First-principles data

r²SCAN ΔSCF on r²SCAN+rVV10 geometries run on bare monoclinic HfO2(-111), Co atom (bonded to 7 C, and to Hf of the surface) of intact adsorbed CoCp(CO)2, coverage 0.76 per nm² (remark: not checked against measurements; less sure for a transition metal in a compound) finished: core-level Co 2p3/2 binding-energy shift (relative to Co bonded to 7 C in gaseous CoCp(CO)2) = -1.14 eV, initial-state part of the Co 2p3/2 shift (relative to Co bonded to 7 C in gaseous CoCp(CO)2) = 0.29 eV, final-state (screening) part of the Co 2p3/2 shift (relative to Co bonded to 7 C in gaseous CoCp(CO)2) = -1.43 eV